Simulation summary

| Crystal | System | Functional | Remark | F_restoring on OSiF₂(OH) at t = 10.3 fs [eV/Å] | F_restoring on OSiF₂(OH) at t = 20.8 fs [eV/Å] | F_restoring on OSiF₂(OH) at t = 34.3 fs [eV/Å] | F_restoring on OSiF₂(OH) at t = 49.3 fs [eV/Å] | F_restoring on OSiF₂(OH) at t = 71.8 fs [eV/Å] | F_restoring on OSiF₂(OH) at t = 101.8 fs [eV/Å] |
|---|---|---|---|---|---|---|---|---|---|
| reconstructed amorphous SiO₂ with free OH, plus 5.5 HF per nm² | recoil ejection of OSiF2(OH) from the surface, kick along the outward normal to the group OSiF2(OH) as a whole, which has 1 O-Si bond to the surface and whose O lies 2.54 Å below the highest atom, 1.45 nm² cell at 0 K, one trajectory after a recoil of 14.4 eV | r²SCAN molecular dynamics | a learned potential made the glass | 5.50 | 5.71 | 5.86 | 5.38 | 1.89 | 0.28 |